We ran transition-state theory on r²SCAN+rVV10 on benzoic acid adsorbed on clean (111) facet of Cu (supercell area of 0.88 nm²) and found that its Arrhenius activation energy of molecular desorption (250 °C) is 0.92 eV, its log10 of the prefactor of molecular desorption in s⁻¹ (250 °C) is 17.0, its log10 of the rate constant of molecular desorption in s⁻¹ (150 °C) is 6.1, its log10 of the rate constant of molecular desorption in s⁻¹ (250 °C) is 8.2, its log10 of the rate constant of molecular desorption in s⁻¹ (350 °C) is 9.6 and its log10 of the rate constant of molecular desorption in s⁻¹ (450 °C) is 10.6.

When the gas-phase reaction Ru(EtCp)(dmpd) + Si(NH2)4 → Ru(NHSi(NH2)3)(dmpd) + EtCpH (second reactant: a molecular model of an amino group; surface modeled: silicon nitride; EtCpH: 1-ethylcyclopentadiene, dmpd: 2,4-dimethylpentadienyl) is calculated with ωB97M-V//ωB97X-D3(BJ) (remark: another of the model's groups binds in the highest saddle, which may lie too low), the Eckart tunneling factor at the highest transition state (100 °C) is 1, the Eckart tunneling factor at the highest transition state (200 °C) is 1, the Eckart tunneling factor at the highest transition state (300 °C) is 1 and the Eckart tunneling factor at the highest transition state (400 °C) is 1.